First-principles data

## cubic silicon in Fd-3m, Si-site Ta at a perfect (undissociated) screw dislocation, Burgers vector 1/2⟨110⟩, line along ⟨110⟩, core structure: glide set, reconstructed with a double period, one defect per 15.4 Å of line
r2SCAN results
remark: not checked against measurements
transition level above the bulk valence band (0/-1, at the core): 0.52 eV
transition level above the bulk valence band (+1/0, in the bulk): 0.15 eV
transition level above the bulk valence band (0/-1, in the bulk): 0.51 eV